Simulation summary

Within MACE-MPA-0 (machine-learned potential), MoFe3Si2 (space group P4/mmm) (-0.8% uniaxial strain along [001]) (remark: without LO-TO splitting) is found to have a highest Γ-point phonon frequency of 326 cm⁻¹.
Be2Cd4SeTe5 (space group P3m1) was studied in DFT-r2SCAN, where its effective mass of electrons equals 0.14 m_0.
Within DFT-r2SCAN, K2ThCu2S4 (space group C2/m) (+0.5% isotropic strain within the (100) plane) is found to have a lowest optical phonon frequency at Γ (imaginary shown as negative) of 71.29 cm⁻¹, an orientationally averaged electronic relative permittivity εr,∞ of 5.305 and a mean long-wavelength refractive index of 2.303.
Within DFT (LDA), Cd3Hg2S5 (space group R3m) (remark: doubtful: it includes the strain energy of another functional's geometry) is found to have a heat of formation of -0.49 eV atom⁻¹.
BaPt3Ni2 (space group P6/mmm) was studied in DFT (LDA) (remark: without LO-TO splitting), where its highest Γ-point phonon frequency equals 271 cm⁻¹.
Rb2PdF2Cl2 (space group Pmm2) was studied in PET-MAD-S 1.6 (machine-learned potential), where its V/N equals 25.4 Å³/atom.
Within DFT (LDA), CsRb3Se2 (space group P-4m2) is found to have an effective mass of electrons of 0.30 m_0.
Within DFT-r2SCAN, Hg2Mg2Se3Te (space group P-4m2) (-1.6% isotropic strain within the (100) plane) (remark: without LO-TO splitting) is found to have a highest Γ-point phonon frequency of 294 cm⁻¹.